Relaxed structures from a DFT study of As on Si's site next to Be on Si's site in SiC (P63mc); 4H polytype, on the hexagonal site of Si and the quasi-cubic site of Si

They can include metastable forms, forms that only their symmetry keeps from distorting, and reference structures, such as a clean host or a free molecule. Many lattices were held, and may come from another functional. Learned potentials proposed many of the starting structures, and made any amorphous part.

A supercell with the defect (1 As, 1 Be, 80 C and 78 Si atoms, net moment 1 μB), relaxed in HSE06:
160
Lattice="-6.1558 10.6622 0 7.6948 -2.6655 -10.0772 -12.3116 -5.3311 0" pbc="T T T"
Si 4.622 -2.643 -10.073
Si -1.523 2.653 -10.075
Si 0.021 5.323 -10.074
C -6.155 -5.329 -8.188
C -3.079 -5.331 -8.189
C -7.694 -2.666 -8.19
C -4.617 -2.666 -8.19
C -1.539 -2.665 -8.188
C 1.539 -2.662 -8.192
C 4.618 -2.664 -8.186
C -9.233 0 -8.19
C -6.155 -0.001 -8.189
C -3.078 0 -8.189
C 0 0 -8.189
C 3.079 0.001 -8.189
C -10.772 2.666 -8.188
C -7.696 2.666 -8.191
C -4.616 2.667 -8.191
C -1.538 2.666 -8.188
C 1.54 2.666 -8.189
C -6.16 5.329 -8.187
C 0.002 5.331 -8.187
C -3.073 5.33 -8.149
Si -4.617 -6.218 -7.557
Si -6.156 -3.551 -7.55
Si -3.08 -3.554 -7.555
Si -0.002 -3.554 -7.559
Si -7.696 -0.892 -7.557
Si -4.617 -0.893 -7.557
Si -1.54 -0.89 -7.558
Si 1.539 -0.887 -7.557
Si 4.618 -0.882 -7.555
Si -9.234 1.776 -7.558
Si -6.16 1.776 -7.564
Si -3.079 1.774 -7.557
Si 0.004 1.774 -7.555
Si 3.08 1.778 -7.554
Si -7.699 4.442 -7.558
Si 1.544 4.44 -7.555
Si 0.003 7.11 -7.555
Si -4.639 4.433 -7.546
Si -1.52 4.431 -7.543
Si -3.081 7.132 -7.545
C -7.697 -6.219 -5.662
C -9.233 -3.553 -5.667
C -6.157 -3.553 -5.661
C -3.081 -3.553 -5.664
C -10.773 -0.889 -5.662
C -7.699 -0.892 -5.667
C -4.616 -0.892 -5.665
C -1.54 -0.889 -5.663
C 1.538 -0.888 -5.663
C -12.313 1.777 -5.662
C -9.235 1.776 -5.663
C -6.157 1.783 -5.672
C -3.079 1.777 -5.663
C -0.001 1.777 -5.662
C -10.774 4.443 -5.663
C -7.697 4.441 -5.662
C -4.617 4.442 -5.659
C -1.539 4.442 -5.658
C -6.156 7.108 -5.663
C -3.079 7.108 -5.659
Si -6.157 -0.011 -5.059
Si -9.234 -5.324 -5.037
Si -6.157 -5.324 -5.04
Si -10.767 -2.667 -5.035
Si -7.689 -2.664 -5.005
Si -4.626 -2.664 -5.008
Si -1.543 -2.667 -5.041
Si -12.307 0.001 -5.036
Si -9.23 -0.001 -5.038
Si -3.08 -0.001 -5.042
Si 0 0 -5.04
Si -13.848 2.67 -5.037
Si -10.772 2.668 -5.039
Si -7.696 2.664 -5.041
Si -4.617 2.662 -5.038
Si -1.537 2.663 -5.036
Si -9.235 5.336 -5.043
Si -6.159 5.333 -5.039
Si -3.077 5.332 -5.035
Si -4.62 8 -5.037
C -7.701 -2.659 -3.152
C -3.07 -0.001 -3.151
C -6.155 0.148 -3.206
C -7.698 2.67 -3.151
C -12.313 5.333 -3.151
C -9.232 5.329 -3.151
C -9.233 -5.333 -3.149
C -10.776 -2.662 -3.147
C -4.613 -2.657 -3.146
C -12.314 0 -3.149
C -9.242 -0.002 -3.15
C 0.003 0 -3.15
C -13.85 2.666 -3.149
C -10.775 2.665 -3.149
C -4.612 2.67 -3.149
C -1.539 2.665 -3.148
C -6.155 5.329 -3.149
C -3.077 5.332 -3.149
C -7.689 7.998 -3.149
C -4.614 7.996 -3.148
Si -3.099 -1.788 -2.553
Si -10.779 6.243 -2.555
Si -10.767 -4.438 -2.524
Si -7.693 -4.409 -2.534
Be -6.166 -1.989 -2.463
Si -12.307 -1.778 -2.521
Si -9.206 -1.791 -2.528
Si -13.849 0.89 -2.52
Si -10.773 0.886 -2.52
Si -7.715 0.878 -2.511
Si -4.598 0.883 -2.513
Si -1.533 0.887 -2.524
Si -15.387 3.559 -2.522
Si -12.312 3.56 -2.525
Si -9.24 3.555 -2.521
Si -6.155 3.551 -2.52
Si -3.072 3.556 -2.518
Si -7.695 6.222 -2.526
Si -4.616 6.22 -2.52
Si -6.153 8.886 -2.525
C -10.771 -4.441 -0.625
C -12.31 -1.776 -0.624
C -9.234 -1.775 -0.624
C -6.185 -1.763 -0.636
C -13.849 0.889 -0.624
C -10.773 0.889 -0.623
C -7.699 0.887 -0.622
C -4.613 0.888 -0.621
C -1.534 0.889 -0.624
C -15.388 3.554 -0.624
C -12.309 3.553 -0.626
C -9.235 3.553 -0.624
C -6.155 3.552 -0.623
C -3.076 3.554 -0.623
C -13.851 6.221 -0.626
C -10.772 6.195 -0.636
C -7.693 6.219 -0.625
C -4.615 6.219 -0.624
C -9.206 8.9 -0.633
C -6.153 8.887 -0.625
Si -12.307 -5.329 -0.002
Si -13.847 -2.662 0
Si -10.77 -2.665 -0.004
Si -7.7 -2.663 -0.011
Si -12.312 -0.002 -0.001
Si -9.237 -0.005 -0.001
Si -6.161 -0.005 -0.016
Si -16.925 2.665 -0.002
Si -13.852 2.663 -0.003
Si -10.774 2.662 -0.001
Si -7.694 2.662 -0.001
Si -4.616 2.666 0
Si -15.39 5.332 -0.006
Si -12.334 5.32 -0.003
Si -6.152 5.328 -0.001
Si -3.076 5.33 0
As -10.796 8.013 -0.01
